First-principles data

3C-SiC (F-43m), B on C's site next to P on Si's site, 3C polytype, charge +1, spin 1/2, about Cs symmetry, nucleus: C with 4 Si at 1.88 to 1.91 Å, 3.07 Å from the atom with the most spin, mean of 2 alike by DD-PBE0 on HSE06 geometries (remark: probably depends on the cell's size) -> isotropic HFCC for ¹³C 14.1 MHz, anisotropic ¹³C HFC A_aniso (A∥ = A_iso + 2A_aniso) 8.89 MHz, ∫(ρ↑ − ρ↓) dV over the atom's Voronoi cell 0.082 electrons
cubic diamond (carbon), O–O defect pair (OC–OC), charge -1, spin 1/2, about Cs symmetry, nucleus: C with 4 C at 1.48 to 1.55 Å, 1.48 Å from the atom with the most spin, mean of 2 alike by HSE06 -> isotropic HFCC for ¹³C -27.7 MHz, anisotropic ¹³C HFC A_aniso (A∥ = A_iso + 2A_aniso) 1.13 MHz, ∫(ρ↑ − ρ↓) dV over the atom's Voronoi cell -0.004 electrons, net s-electron spin within the atom's projector augmented-wave sphere -0.004 electrons, local p-channel spin population (PAW-sphere projection) -0.018 electrons